Within PBE, Co₇Ni (P6̄m2) is found to have a volume of 10.8 Å³ per atom.
YRu₄Sn₆ (I4̄2m) was studied in r²SCAN, where its net moment equals 0.00 μB per atom.
BaRhAsF (P4/nmm) was studied in r²SCAN, where its density equals 6.72 g/cm³, its energy above competing phases equals -9 meV/atom, its cohesive energy equals 4.97 eV/atom and its states at Fermi level equals 0.32 per eV per atom.
Within r²SCAN, Pu₂Pt₃Si₅ (Ibam) is found to have a density of 11.65 g/cm³, an energy above competing phases of -49 meV/atom, a cohesive energy of 5.62 eV/atom and a states at Fermi level of 0.49 per eV per atom.
Within PBE, IrPb (P63/mmc) is found to have a shear modulus of 45 GPa and a Young's modulus of 119 GPa.
Within r2SCAN+U, La₂MnVO₆ (P2₁/c) is found to have a density of 6.37 g/cm³ and an energy above competing phases of -2 meV/atom.
Within r²SCAN, NaScSe₂ (P2₁/m) is found to have a volume of 22.9 Å³ per atom.
LiSc₅S₈ (C2/m) was studied in r²SCAN, where its volume equals 20.2 Å³ per atom.
Within r2SCAN+rVV10, NiMn₂S₃ (P6₃/mcm) is found to have a density of 4.58 g/cm³, an energy above competing phases of 59 meV/atom and a cohesive energy of 4.35 eV/atom.
Within r2SCAN+rVV10, Th₂Bi (P4/nmm) is found to have a volume of 32.0 Å³ per atom.
Ni₂Sn (Fd3̄m) was studied in r²SCAN, where its density equals 9.54 g/cm³, its cohesive energy equals 4.13 eV/atom and its states at Fermi level equals 0.38 per eV per atom.
MnMoF5 (C2/c) was studied in r2SCAN+U, where its computed band gap equals 4.08 eV.
SmFeN2 (P3121) was studied in r²SCAN (remark: 4f moments left out), where its net moment equals 0.00 μB per atom.
TlBi₃O₄Br₄ (Amm2) was studied in DD-r2SCANH with spin-orbit coupling, where its computed band gap equals 2.13 eV.
Within r²SCAN, monoclinic GaAlO3 (C2/m) is found to have a net moment of 0.00 μB per atom.
Within HSEsol, SrH (P-3m1) is found to have an energy of formation of -0.42 eV per atom.